Al$_{5}$Pt$_{4}$Ni in #123 was studied in PET-OMat-S (machine-learned potential), where its elastic constant C44 equals 78.31 GPa and its Poisson's ratio (Hill average) equals 0.420. Within MACE-MPA-0 (machine-learned potential), GaEr$_{2}$La in #123 is found to have an elastic constant C44 of 37.95 GPa, a Poisson's ratio (Hill average) of 0.251, a longitudinal speed of sound in a polycrystal of 3.247 km/s, a transverse speed of sound in a polycrystal of 1.873 km/s and an elastic Debye temperature of 203.8 K. Ta2Rh2In in I4/mmm was studied in PET-OMAD-S (machine-learned potential), where its elastic constant C44 equals 71.72 GPa and its Poisson's ratio (Hill average) equals 0.364. Within MACE-MPA-0 (machine-learned potential), TaSi2C3 in P3m1 is found to have an elastic constant C44 of 69.11 GPa, a Poisson's ratio (Hill average) of 0.297, a longitudinal speed of sound in a polycrystal of 6.968 km/s, a transverse speed of sound in a polycrystal of 3.744 km/s and an elastic Debye temperature of 546.3 K. Within PBEsol, AlCsSi in #194 is found to have an elastic constant C44 of 12.63 GPa, a Poisson's ratio (Hill average) of 0.225, a longitudinal speed of sound in a polycrystal of 4.338 km/s, a transverse speed of sound in a polycrystal of 2.584 km/s and an elastic Debye temperature of 269.0 K. Within PET-MAD-S 1.6 (machine-learned potential), VZr$_{2}$HfN$_{4}$ in #187 is found to have an elastic constant C44 of 143.0 GPa, a Poisson's ratio (Hill average) of 0.218, a longitudinal speed of sound in a polycrystal of 7.303 km/s, a transverse speed of sound in a polycrystal of 4.383 km/s and an elastic Debye temperature of 649.1 K. Sc$_2$Au$_2$CdCu in I4/mmm, tetragonal was studied in PET-MAD-S 1.6 (machine-learned potential), where its elastic constant C44 equals 38.56 GPa, its Poisson's ratio (Hill average) equals 0.341, its longitudinal speed of sound in a polycrystal equals 3.845 km/s, its transverse speed of sound in a polycrystal equals 1.890 km/s and its elastic Debye temperature equals 240.2 K. CuCaBa in #129 was studied in PET-OMAD-S (machine-learned potential), where its elastic constant C44 equals 7.55 GPa, its Poisson's ratio (Hill average) equals 0.293, its longitudinal speed of sound in a polycrystal equals 2.845 km/s, its transverse speed of sound in a polycrystal equals 1.539 km/s and its elastic Debye temperature equals 161.4 K. Ag$_{3}$Rb$_{3}$Sb$_{2}$ in #166 was studied in PET-OMat-S+D3(BJ) (machine-learned potential), where its elastic constant C44 equals 7.86 GPa, its Poisson's ratio (Hill average) equals 0.324, its longitudinal speed of sound in a polycrystal equals 2.398 km/s, its transverse speed of sound in a polycrystal equals 1.224 km/s and its elastic Debye temperature equals 127.8 K. Within SevenNet-l3i5 (machine-learned potential), RbCa2BO3Br2 in R32 is found to have an elastic constant C44 of 2.73 GPa and a Poisson's ratio (Hill average) of 0.287. Within SevenNet-0 (machine-learned potential), SnCuNiPd in #119 is found to have an elastic constant C44 of 31.92 GPa, a Poisson's ratio (Hill average) of 0.426, a longitudinal speed of sound in a polycrystal of 4.263 km/s, a transverse speed of sound in a polycrystal of 1.528 km/s and an elastic Debye temperature of 211.6 K. Within r2SCAN, half-Heusler NbIrGe in F-43m is found to have an elastic constant C44 of 102.8 GPa, a Poisson's ratio (Hill average) of 0.320, a longitudinal speed of sound in a polycrystal of 5.377 km/s, a transverse speed of sound in a polycrystal of 2.765 km/s and an elastic Debye temperature of 352.5 K.